We ran ωB97X-D3(BJ) on gaseous Si(SiCl3)⁺ (singlet, rearranged, cation of: (trichlorosilyl)silicon) and found that its Hirshfeld charge on the central silicon is 0.46 e. When phosphorus on the oxygen site in magnesium oxide (charge 0, spin 1/2, about D3d symmetry, nucleus: Mg with 5 O at 1.95 to 2.18 Å and 1 P at 2.31 Å, 2.31 Å from the atom with the most spin, mean of 6 alike) is calculated with HSE06 hybrid DFT (remark: the isotropic part lacks core polarization), the smallest-magnitude principal value of the ²⁵Mg hyperfine tensor is -3.12 MHz, the ²⁵Mg HFC principal component A_ii (middle in magnitude) is -3.14 MHz and the largest-magnitude principal value of the ²⁵Mg hyperfine tensor is -6.02 MHz. We ran r²SCAN+rVV10 on atomic H adsorbed on GaN(10-10), with one OH on each top Ga and one H on each top N (coverage of 1.01 × 10¹⁴ cm⁻²) (remark: a self-trapped state could be lower; the gap nearly closes, so it's sensitive to the cell and method) and found that its min. d(H–O), adsorbate H to surface O is 0.97 Å. When solid Ti(C7H10FSi)Cl3 (C7H10FSi has SMILES C[Si](C)(F)[c-]1cccc1) (molecular crystal, space group P1̄, Z = 4 in the primitive cell) is calculated with rev-vdW-DF2 (remark: this method missed its lab check on differences between like compounds; this functional's sublimation energies depend on the pseudopotentials), the E_sub (no ZPE or thermal corrections) is 108.0 kJ mol⁻¹, the sublimation enthalpy at 298 K, estimated as the static lattice energy magnitude minus 2RT is 103.0 kJ mol⁻¹, the energy cost of breaking up the lattice into free molecules without geometry relaxation is 118.6 kJ mol⁻¹ and the molecular relaxation energy (gas-phase minimum minus isolated molecule at its crystal geometry) is -10.6 kJ mol⁻¹.